Simulation summary

Calculations on the Σ97 (978)[11-2] symmetric tilt grain boundary in bcc W with LAK + Landauer transport (remark: the same calculation in r2SCAN missed its lab check) yield a specific resistance of 1.75 fΩ m², a mean electron reflection probability of 56.3 % and a Landauer conductance per area of 0.3213 ×10¹⁵ S/m².